Calculated properties

rutile GeO₂ (P4₂/mnm)
functional: HSE06's form
EXX fraction α set by Koopmans' condition: 33.5 %
level of the hole's orbital when empty less that when filled, in HSE06: -0.79 eV

β-Ga₂O₃
functional: HSE06's form
EXX fraction α set by Koopmans' condition: 35.5 %
level of the hole's orbital when empty less that when filled, in HSE06: -0.98 eV